ZrAg5 (P-62m) was studied in r²SCAN, where its heat of formation equals 0.02 eV atom⁻¹.

Within vdW-DF-cx, Ti2Mo2Se5Te3 (P3m1) is found to have a calculated band gap of 0.00 eV.

Within r²SCAN, TaV3C4 (Pm-3m) is found to have an average DOS within approximately ±0.2 eV of the Fermi level of 0.533 states/eV per atom.

Hf3W2 (R-3m) (on the lattice of Ta3W2) was studied in r²SCAN (remark: without LO-TO splitting), where its highest Γ-point phonon frequency equals 200 1/cm.

Within r2SCAN+D3(BJ), TaVMoS6 (P3m1) (remark: doubtful) is found to have a lowest q = 0 optical phonon frequency ν_opt (minus sign if imaginary) of 23.23 1/cm.

Within PBEsol, SrYAgTe3 (Cmcm) is found to have a K_0 of 41 GPa.

Within SCAN+rVV10, Hg2Al (Cmmm) (remark: doubtful: it relaxed to a cell whose proportions differ from the given one's by over 8%) is found to have a heat of formation of 0.12 eV atom⁻¹.

Within r²SCAN, Al4P2AsSb (R3m) (+1.5% biaxial strain parallel to (0001)) is found to have an energy relative to the unstrained structure of 5.230 meV atom⁻¹ and a mean biaxial stress (tension positive) of 2.376 GPa.